DFT results

Compound & Symmetry & Case & Theory & Remark & Result \\
\hline
monoclinic HfO$_2$ & - & complex of a vacant oxygen site and lanthanum at the hafnium position, charge 0, spin 1/2, on the O site with 3 Hf at a mean 2.08 Å, about C1 symmetry, nucleus: O with 3 Hf at 2.06 to 2.17 Å, 3.72 Å from the atom with the most spin & HSE06 hybrid DFT & - & atomic p spin population ρ$_p$ (PAW sphere) 0.007 electrons \\
TaN & P$\bar{6}$m2 & vacancy-mediated molybdenum diffusion, on Ta's site, paired with a vacancy of Ta & HSE06 on r2SCAN geometries & not checked against measurements; a hybrid on so coarse a k-mesh is unreliable in a metal; activation energies built on it missed their lab check & barrier to migration parallel to the (001) plane 3.90 eV; peak energy of the highest impurity–vacancy exchange step, measured from the most strongly bound impurity–vacancy pair 3.90 eV \\
LiNbO$_3$ & R3c & LiNbO3-type structure, in biaxial tension in (10-10), equal strains in the plane, free along its normal & RPBE & - & mean in-plane Cauchy stress at a biaxial strain of 5.5% 5.00 GPa; mean in-plane Cauchy stress at a biaxial strain of 6% 4.84 GPa \\
amorphous SiO2 with 4.1 OH per nm² & - & reaction [C2H3O2]* + Mo(CO)6 → [C2H3O2]Mo(CO)5* + CO at a full inhibitor layer of acetic acid (bound by AcOH + OH* → C2H3O2* + H2O; 3.4 per nm²), 1.45 nm² cell, gas at 10 Pa & transition-state theory on optB88-vdW//r2SCAN+rVV10 & not checked against measurements; from a constrained structure, not a true saddle; one patch of a glass that a learned potential made; the slab has a lower form; with estimated vibrations & Arrhenius activation energy of the surface reaction starting from the adsorbed state at 250 °C 1.39 eV; log10 k$_{fwd}$ (k$_{fwd}$ in s⁻¹, adsorbed reactant) at 250 °C -0.9; log10 k$_r$ (reverse reaction, k$_r$ in s⁻¹) at 250 °C 6.4; log10 of the reactive sticking probability at 250 °C -10.2 \\
Cl elimination from cyclo[CH(SiCl$_3$)CHCHCHCH]* to give cyclo[CH(SiCl$_2$)CHCHCHCH]* + Cl* on the Si-terminated (011) face of IrSi (b < a < c) & - & - & harmonic transition-state theory on optB88-vdW//rev-vdW-DF2 & the same calculation in rev-vdW-DF2 missed its lab check on barriers; the barrier may be too low, as DFT didn't follow the whole path & base-10 logarithm of the forward reaction rate constant in s⁻¹ at 200 °C -2.6; base-10 logarithm of the forward reaction rate constant in s⁻¹ at 300 °C 0.1; base-10 logarithm of the forward reaction rate constant in s⁻¹ at 400 °C 2.0; log10 of the reverse reaction rate per site in s⁻¹ at unit coverages and 300 °C -13.8; base-10 logarithm of the reactive sticking coefficient at 300 °C -4.7 \\
Mg in place of Al paired with Hf in place of Al at the 180° domain wall on (10-10) in wurtzite AlN & - & the zigzag inversion boundary IDB*, charge 0, defect at (0.333, 0.667, 0) and (-0.667, -0.333, 0) of the non-polar parent's cell, one defect per 93 Å² of wall, wall moving held flat & LDA on r2SCAN+rVV10 geometries & not checked against measurements & highest overall energy barrier for domain-wall motion past the defect in the easier direction 3.085 eV; overall energy barrier for the domain wall to pass the defect, harder direction 3.168 eV; DW migration barrier, defect-free, same wall area 2.976 eV \\
Ta$_4$N$_3$ & I4/mmm & molybdenum interstitial, an ordered alloy & PBEsol on r2SCAN geometries & not checked against measurements & impurity formation energy of Mo with μ_Mo = E$_{bulk}$(Mo) 8.15 eV \\
Ru(0001) (clean surface) & - & reaction Hf(MeCp)2Me(OMe) → Hf(MeCp)2(OMe)* + Me* (Hf(MeCp)2Me(OMe) = methoxo(methyl)bis(methylcyclopentadienyl)hafnium) at a full inhibitor layer of 3-hexyne (bound by hexyne → C6H9* + ½ H2; 3.2 per nm²), less one molecule per cell,, 1.57 nm² cell & r2SCAN+rVV10 & an unconfirmed saddle & TS bond length of the reacting Hf–C pair 2.89 Å; TS bond length of the reacting C–Ru pair 2.32 Å \\
gas-phase dissociative ionization e⁻ + Ni(CO)3(NMe3) → Ni(CO)3 + NMe3⁺ + 2 e⁻ & - & - & PBE0-D3(BJ)//ωB97X-D3(BJ) & not checked against measurements & 0 K thermochemical threshold energy 8.28 eV \\
gaseous Al(triaz)3 & - & triaz: 1,3-diisopropyltriazenido & PBE0-D3(BJ) & - & molecular dipole 0.14 D; HOMO eigenvalue -6.02 eV; calculated HOMO–LUMO gap 5.47 eV; zero-point vibrational energy 1620.0 kJ/mol; S°_298 866 J/(mol K); harmonic wavenumber of the strongest infrared band 1440 1/cm \\
AlN(10-10), with one F on each top Al and one H on each top N, after replacing 4.3 N per nm² by 3 F each & - & reaction N(surface) + 3/2 F2(g) → 3 F(surface) + 1/2 N2(g), 0.93 nm² cell & r2SCAN+rVV10 & not checked against measurements; a rebuilt layer, which a real surface needn't reach & average ΔE of reaction over the coverage range from zero to the present coverage -10.59 eV \\
w-Al$_{0.75}$Sc$_{0.25}$N:Lu with Lu at 4.17% of cation sites & - & stress-free, one quasi-random Al34Sc12Lu2N48 cell & HSE06 hybrid DFT & the same calculation in r2SCAN+rVV10 missed its lab check & piezoelectric coupling coefficient k$_t$^2 16.9 % \\
gas-phase dissociative ionization e⁻ + SiF2(NEt2) → SiF2 + NEt2⁺ (rearranged) + 2 e⁻ & - & - & r2SCAN-D4//ωB97X-D3(BJ) & not checked against measurements & 0 K thermochemical threshold energy 7.38 eV \\
gaseous RuFCl2 & - & name: dichlorofluororuthenium & ωB97M-V without VV10//ωB97X-D3(BJ) & - & μ$_{tot}$ 1.13 D \\
reaction Co(CH3CH(CH3)NC(CH2)NCH(CH3)CH3)(iPr-amd)* → Co(iPr-amd)* + CH3CH(CH3)NC(CH2)NCH(CH3)CH3* on Si-terminated CoSi2(111) & - & iPr-amd: N,N'-diisopropylacetamidinate & rev-vdW-DF2 & - & Co–N distance in the transition state, breaking bond 2.69 Å; modulus of the imaginary harmonic frequency of the transition structure on a rigid slab 91 1/cm; q$_{Bader}$(ads) at the TS -1.54 e; zero-point vibrational energy correction to the forward reaction barrier -0.03 eV \\
the gas-phase dissociative ionization e⁻ + GeCl2(OH) → GeCl(OH) + Cl⁺ + 2 e⁻ & - & - & B2GP-PLYP-D3(BJ)//ωB97X-D3(BJ) & not checked against measurements & 0 K thermochemical threshold energy 14.68 eV \\
surface step cyclo[CH(SiCl)CHCHCHCH]* → (Cp)* + SiCl* on the Ru/Si-terminated CsCl-type RuSi(110) surface & - & - & rev-vdW-DF2 & this method missed its lab check & activation energy (E$_a$) relative to the adsorbed reactant state 0.74 eV \\
zincblende GeSi & F$\bar{4}$3m & manganese interstitial, with the pure elements as reservoirs & HSE06 hybrid DFT & a lower state may be missing; a hybrid suits this metal reservoir poorly; not checked against measurements & defect formation enthalpy with the Fermi energy at midgap 1.56 eV; q minimizing the formation energy E$_f$(q) at E$_F$ = E$_g$/2 above the VBM 1 e; formation energy (charge +2, Fermi level at VBM) 0.63 eV; formation energy (charge +1, Fermi level at VBM) 1.01 eV; formation energy (charge 0, Fermi level at VBM) 1.96 eV \\
gaseous Nb(OEt)3 & - & name: triethoxoniobium & B2GP-PLYP-D3(BJ)//ωB97X-D3(BJ) & not checked against measurements; spin-contaminated; the ion is at best metastable & EA_adiab -0.16 eV; vertical detachment energy (VDE) of the anion 0.27 eV \\
clean NiAl(110) slab & - & N atom (bonded to 2 Ni and 3 Al of the surface) of reacted NF3 (split into N (on Al and Ni) and 3 × F (on Al)), coverage 1.08 per nm² & r2SCAN ΔSCF on r2SCAN+rVV10 geometries & its lab check passed, but had no case like this; other products may be lower & N 1s XPS peak position on a Fermi-referenced binding-energy scale calibrated with one measured line 396.51 eV \\
an Al dangling bond (backed by three N) near the interface of Si3N4 on the polar faces of Al0.25Ga0.75N & - & 0.7 Å into the Al0.25Ga0.75N from interface 1, the metal face, (0001), of Al0.25Ga0.75N against Si3N4, total charge +1, reaction: Al-H + H on an anion → bare Al + H2 & HISS & one path at one site in one model; not checked against measurements & forward energy barrier 1.15 eV; reverse reaction barrier 0.19 eV; ΔE$_{rxn}$ 0.96 eV \\
gas-phase reaction Zr(NMe2)(OMe)3 → Zr(NMe2)(OMe)2 + OMe & - & - & r2SCAN-D4//PBE0-D3(BJ) & not checked against measurements & BDE_298 440.4 kJ/mol \\
single interstitial Pb atom in a-Si$_3$N$_4$ & - & charge +2, mean over cells' lowest sites & r2SCAN meta-GGA & a learned potential made the glass; the guest binds to a flaw of the glass in some cells & Bader partial charge of lead 1.23 e; net spin moment 0 Bohr magnetons \\
a-SiCN:H with 39 at.% H (modeled as Si$_{36}$N$_{22}$C$_{28}$H$_{54}$) & - & reaction Si-CH3 + CH3OH → Si-OCH3 + CH4 of one molecule with one Si-CH3 bond, lowest found in a search over such bonds & r2SCAN on r2SCAN+rVV10 geometries & the same calculation in r2SCAN+rVV10 missed its lab check on reaction energies; the glass is a bond-switching model & overall reaction energy from the separated molecule and glass to the reacted glass and gaseous by-product (negative if exothermic) -1.47 eV \\
Si & Fd$\bar{3}$m & Ga substituting for Si at an intrinsic stacking fault (ISF) on (111), charge -1, relative to its site in the bulk & r2SCAN (VASP) & not checked against measurements; may be wrong, to judge by measurements & site energy at 0.4 Å from the fault center (hexagonal stacking) -0.035 eV; site energy at 2.8 Å from the fault center (hexagonal stacking) -0.032 eV; E$_{seg}$ (cubic stacking, 3.6 Å from the fault midplane) -0.006 eV; E$_{seg}$ (cubic stacking, 5.9 Å from the fault midplane) -0.002 eV; E$_{seg}$ (cubic stacking, 9.8 Å from the fault midplane) -0.001 eV \\
gas-phase dissociation GeMe3(NHtBu)⁺ → GeMe2(NHtBu)⁺ + CH3 & - & - & ωB97M-V//ωB97X-D3(BJ) & not checked against measurements & ΔE$_{diss}$(0 K) 1.44 eV \\
*HCO → *CO + *H on Mo$_3$Si(110) (Si-terminated) & - & - & harmonic transition-state theory on optB88-vdW//rev-vdW-DF2 & the same calculation in rev-vdW-DF2 missed its lab check on barriers; the saddle is mainly another motion than the bond's breaking & base-10 logarithm of the forward reaction rate constant in s⁻¹ at 200 °C 9.2; base-10 logarithm of the forward reaction rate constant in s⁻¹ at 300 °C 10.1; base-10 logarithm of the forward reaction rate constant in s⁻¹ at 400 °C 10.7; log10 of the reverse reaction rate per site in s⁻¹ at unit coverages and 300 °C 4.4 \\
a bilayer of H-WSTe (Te-W-S from the bottom) on MoSe2 in AbA BaB stacking & - & sites lettered from the bottom, anions in capitals, strained to a common lattice & HSE06 on r2SCAN+rVV10 geometries & not checked against measurements & calculated band gap 0.83 eV \\
polar orthorhombic (Pca21) HfO2 with Sn on 6.25% of the cation sites and uncompensated vacancies on 1.56% of the O sites & - & stress-free, one quasi-random Hf30Sn2O63 cell & DFT-LDA & not checked against measurements & K$_{VRH}$ 218 GPa; shear modulus G (VRH) 112 GPa \\
gas-phase oxidative addition of HCl to RhCl(PF3)2 to form RhHCl2(PF3)2 & - & - & transition-state theory with Eckart tunneling on ωB97M-V//ωB97X-D3(BJ) & this method missed its lab check on rates; overstated, as the saddle lies below the reactants; may be far slower at low pressure & high-pressure-limit log₁₀(reaction efficiency per collision) at 100 °C -3.1; high-pressure-limit log₁₀(reaction efficiency per collision) at 200 °C -3.3; high-pressure-limit log₁₀(reaction efficiency per collision) at 300 °C -3.4; high-pressure-limit log₁₀(reaction efficiency per collision) at 400 °C -3.4 \\
an isolated pair of neutral N and Zr atoms & - & lowest electronic state found, relative to the separate atoms & scalar-relativistic PBE0 & not checked against measurements & interatomic potential at 0.45 Å 802.7 eV; interatomic potential at 0.5 Å 596.5 eV; interatomic potential at 0.6 Å 344.8 eV; interatomic potential at 0.7 Å 200.6 eV; interatomic potential at 0.8 Å 115.1 eV; interatomic potential at 0.9 Å 64.18 eV \\
acid dissociation [TeO(OH)$_2$(H$_2$O)] ⇌ [TeO$_2$(OH)]⁻ + H$_2$O + H⁺ in aqueous solution & - & - & LC-ωPBE-D3(BJ)/SMD//B3LYP-D4 with no outer waters and a literature proton hydration energy & the same calculation in ωB97M-V/SMD missed its lab check; the method's mean absolute error on like measurements is 4.1 log units & acid ionization constant (pK_a) at 25 °C 8.9 \\